First-principles data

We ran DFT (r2SCAN) on intermetallic CaNi2PdZn2 (No. 164) and found that its volume is 16.0 Å³ per atom.
We ran HSE12s on sodium gold cobalt oxide (Na2AuCoO4) (No. 8) (biaxially strained by -0.75% in the (100) plane) and found that its volume is 13.9 Å³ per atom.